Formula; Symmetry; Method; Electronic density of states near the Fermi level (within about 0.2 eV) [states/eV per atom]; Mean Fermi velocity ⟨v_F⟩ [10⁵ m/s]
NbS2; R-3m; HSE; 0.476; 5.720